Computed values

| Formula | Space group | System | Functional | Remark | Result |
|---|---|---|---|---|---|
| PdPtNi2O4 | C2/m | biaxial ε∥ = +1.2%, (100) plane | PBE | - | mean density of states in a window of roughly ±0.2 eV centred on EF 0.677 states/eV per atom |
| ZrNbN2 | P4/mmm | -1% uniaxial strain along [001] | LAK | - | mean density of states in a window of roughly ±0.2 eV centred on EF 0.433 states/eV per atom |
| PtAgCuAl | Pmmm | - | PBEsol | - | mean density of states in a window of roughly ±0.2 eV centred on EF 0.375 states/eV per atom |
| SrWO2Se | P4/mmm | - | revPBE | - | mean density of states in a window of roughly ±0.2 eV centred on EF 0.536 states/eV per atom |
| WP2 (tungsten diphosphide) | C2/m | uniaxial [001] strain of +1% | PBEsol | - | mean density of states in a window of roughly ±0.2 eV centred on EF 0.258 states/eV per atom; E_strained − E_unstrained 1.353 meV atom⁻¹; uniaxial normal stress (compression negative) 3.042 GPa |
| PdSi (palladium monosilicide) | P2_13 | - | r²SCAN+rVV10 | - | mean density of states in a window of roughly ±0.2 eV centred on EF 0.300 states/eV per atom |
| Ga4NP2As | Amm2 | P = 8 GPa | PBEsol | - | mean density of states in a window of roughly ±0.2 eV centred on EF 0.087 states/eV per atom |
| ordered ZrSe0.5Te1.5 | P3m1 | - | PBE+D3(BJ) | doubtful | mean density of states in a window of roughly ±0.2 eV centred on EF 0.320 states/eV per atom |
| fcc gold | - | - | PW91 | - | mean density of states in a window of roughly ±0.2 eV centred on EF 0.293 states/eV per atom; mean Fermi speed 13.30 10⁵ m/s |
| WNbIrPt | Pmm2 | same cell size and shape as WMoIrPt | PBE | - | mean density of states in a window of roughly ±0.2 eV centred on EF 0.680 states/eV per atom; mean Fermi speed 4.456 10⁵ m/s |
| Ta2Ru2IrCo3 | C2/m | -1.5% biaxial strain in the (001) plane | PBE | - | mean density of states in a window of roughly ±0.2 eV centred on EF 0.930 states/eV per atom |
| TaS2 | - | sheet, +4% biaxial strain in its plane | PBEsol+SOC | - | mean density of states in a window of roughly ±0.2 eV centred on EF 0.766 states/eV per atom; E_strained − E_unstrained 46.70 meV atom⁻¹; mean in-plane 2D stress (positive = tensile) 5.626 N/m |